LAK on r2SCAN geometries predicts that an O atom (of a hydroxyl; neighbours In at 2.23 Å (which has 5 O), In at 2.28 Å (6 O), In at 2.52 Å (6 O); H at 0.974 Å; 0.97 Å from the defect) at interstitial H (charge +1; as a hydroxyl; nearest metals In at 2.4 Å, In at 2.6 Å, Ga at 2.9 Å, In at 3.0 Å and Ga at 3.1 Å) in InGaZnO₄ with an amorphous structure (remark: such values missed their lab check; a learned potential made the glass) has a nuclear quadrupole coupling constant C_Q of ¹⁷O of -6.51 MHz and a quadrupolar asymmetry of 0.71.
DFT-r2SCAN predicts that an O atom (bonded to 4 In; 2.75 Å from the defect) at an O vacancy holding two H (charge +2; as one H on metal and a hydroxyl; the missing O was bonded to 3 In and 1 Zn; nearest metals Zn at 1.9 Å, In at 2.1 Å, In at 2.2 Å, In at 2.4 Å and In at 3.6 Å) in amorphous multicomponent oxide with In, Ga and Zn cations in a mole ratio of 4:1:1 (remark: such values missed their lab check; a learned potential made the glass) has a nuclear quadrupole coupling constant C_Q of ¹⁷O of 1.55 MHz and a quadrupolar asymmetry of 0.30.